DFT results

With r²SCAN+rVV10, we obtain for CsCuAuVTe4 (Pna2_1, orthorhombic) a bulk modulus K of 22 GPa. Calculations on La4Rh6O19 (I23, cubic) with DFT (r2SCAN) yield a bulk modulus K of 129 GPa. Calculations on Hg2TeS (I-42d, tetragonal) with r²SCAN+rVV10 yield a bulk modulus K of 51 GPa. With DFT (r2SCAN), we obtain for HfOBr2 (Immm) a bulk modulus K of 32 GPa. With r²SCAN+rVV10, we obtain for Tl3InTe4 (I-42m, tetragonal) a bulk modulus K of 27 GPa. Calculations on fergusonite LaNbO4 (C2/c) with DFT (r2SCAN) yield a bulk modulus K of 103 GPa. Experiment gives LaNbO4 (C2/c) a bulk modulus of 111 GPa. With r²SCAN+rVV10, we obtain for K3TaSeS3 (R3m, rhombohedral) a bulk modulus K of 21 GPa. Calculations on Lu2Cu3GaO6 (P6_3/mcm, hexagonal) with r²SCAN+U yield a bulk modulus K of 144 GPa. Calculations on Mg2HgTe3 (I-4m2, tetragonal) with r²SCAN+rVV10 yield a bulk modulus K of 40 GPa. Calculations on NbVN (P4/nmm, tetragonal) with DFT-PBEsol yield a bulk modulus K of 285 GPa. Calculations on YZr2Ni3InBi2 (Imm2, orthorhombic) with r²SCAN+rVV10 yield a bulk modulus K of 110 GPa. With DFT (r2SCAN), we obtain for NaY3Se4 (I4/mmm, tetragonal) a bulk modulus K of 70 GPa. Calculations on Mg2In2SeS4 (P-3m1, trigonal) with r²SCAN+rVV10 yield a bulk modulus K of 43 GPa. Calculations on Cs2MgTe2 (Ibam, orthorhombic) with r²SCAN+rVV10 yield a bulk modulus K of 17 GPa. Calculations on K2SrBeI4Br2 (C2/c, monoclinic) with DFT (r2SCAN) yield a bulk modulus K of 11 GPa. With DFT (r2SCAN), we obtain for Be2AlF7 (C2) a bulk modulus K of 75 GPa. Calculations on BaSr3CdZn3Sn19 (R3m, rhombohedral) with r²SCAN+rVV10 yield a bulk modulus K of 45 GPa. With DFT (r2SCAN), we obtain for NaZrSe2 (R-3m) a bulk modulus K of 54 GPa. Calculations on Ti3Nb2Fe4CuAs5 (I-4m2, tetragonal) with DFT (r2SCAN) yield a bulk modulus K of 172 GPa. Calculations on AgCr(SeO3)2 (R-3, rhombohedral) with DFT (r2SCAN) yield a bulk modulus K of 79 GPa. Calculations on Zn2Sn2Sb3P (C2, monoclinic) with r²SCAN+rVV10 yield a bulk modulus K of 55 GPa. Calculations on CoB (Pnma, orthorhombic) with DFT (r2SCAN) yield a bulk modulus K of 326 GPa. With DFT (r2SCAN), we obtain for AgBi5S8 (C2/m, monoclinic) a bulk modulus K of 41 GPa. Calculations on Ac2InN3 (Pnma) with DFT (r2SCAN) yield a bulk modulus K of 108 GPa. Calculations on AlV3O6F2 (Pmma, orthorhombic) with r²SCAN+U yield a bulk modulus K of 160 GPa. Calculations on Mg5HgS6 (C2/c, monoclinic) with DFT (r2SCAN) yield a bulk modulus K of 80 GPa. Calculations on ZrI2 (P63/mmc) with DFT (r2SCAN) yield a bulk modulus K of 20 GPa. With r²SCAN+D4, we obtain for 1T-SiTe2 (P-3m1, trigonal) a bulk modulus K of 31 GPa. With DFT (r2SCAN), we obtain for Ti4Be5Si3 (P2, monoclinic) a bulk modulus K of 155 GPa. With DFT (r2SCAN), we obtain for CaZnO2 (Pnma) a bulk modulus K of 109 GPa. With DFT (r2SCAN), we obtain for Zn2Pt2SnO8 (Pnnm, orthorhombic) a bulk modulus K of 189 GPa. With DFT (r2SCAN), we obtain for Zn3Al (P4/mmm, tetragonal) a bulk modulus K of 89 GPa.